DFT (r2SCAN) gives Ba<sub>2</sub>SrLaRu<sub>2</sub>Nb<sub>2</sub>O<sub>12</sub>(101) (space group P4<sub>2</sub>/nnm) a surface energy of 1.33 J m-2.
DFT (r2SCAN) predicts that the (11-1) surface of Sr2CaTeO6 (space group P21/c) has a surface energy of 1.25 J m-2.
r2SCAN+rVV10 predicts that CsBiTe<sub>2</sub>(10-11) (space group R-3m) has a surface energy of 0.34 J m-2.
DFT-PBEsol predicts that a (21-31)-oriented surface of ErRh2Si3 (space group #191) has a surface energy of 1.54 J m-2.
DFT (r2SCAN) predicts that NbO<sub>2</sub>(111) (space group P2<sub>1</sub>/c) has a surface energy of 1.16 J m-2.
DFT (r2SCAN) predicts that Sc<sub>2</sub>AgGa(111) (space group Fm-3m) has a surface energy of 1.39 J m-2.
r2SCAN+rVV10 gives SiBCP(100) (space group Pmm2) (remark: may be polar) a surface energy of 2.70 J m-2.
r2SCAN+rVV10 predicts that LaInSeS<sub>2</sub>(111) (space group Pnma) has a surface energy of 0.74 J m-2.